Computed values

HSE06 on r2SCAN geometries predicts that an O atom (bonded to 1 In, 1 Ga and 1 Zn; 2.80 Å from the defect) at an O vacancy holding two H (charge 0; as two H on metals; the missing O was bonded to 3 In and 1 Ga; nearest metals Ga at 1.7 Å, In at 2.1 Å, In at 2.3 Å, In at 2.6 Å and Zn at 3.4 Å) in am-InGaZnO4 (remark: such values missed their lab check; a learned potential made the glass) has a C_Q (e²qQ/h) of ¹⁷O of 5.81 MHz.